DFT results

the reaction OH* → H* + O* on Ru(10-11) by optB88-vdW//rev-vdW-DF2 (remark: the same calculation in rev-vdW-DF2 missed its lab check) => Ea from the adsorbed reactant 0.77 eV
acac ligand fragmentation (acac* → CH3C(O)CHC(CH2)O* + H*) on Mo(111), acac: acetylacetonate by r2SCAN+rVV10//rev-vdW-DF2 (remark: the same calculation in rev-vdW-DF2 missed its lab check) => Ea from the adsorbed reactant 0.35 eV
the reaction H2* → 2 H* on Ni/Si-terminated NiSi(111) by RPBE//rev-vdW-DF2 => Ea from the adsorbed reactant 0.28 eV, apparent activation energy relative to the gas-phase reactant 0.29 eV
HCOOH* → HCO* + OH* on Rh(111) precovered with 6.0 Cl atoms/nm², surface cell area 1.01 nm² by optB88-vdW//rev-vdW-DF2 (remark: the same calculation in rev-vdW-DF2 missed its lab check on clean surfaces' barriers; the barrier may be too high, as the path starts above the reactants' lowest state) => Ea from the adsorbed reactant 1.10 eV, reverse barrier referenced to the products adsorbed separately 0.55 eV, apparent activation energy relative to the gas-phase reactant 0.32 eV, ΔΔE_TS (covered − clean, each vs. gas phase) 0.59 eV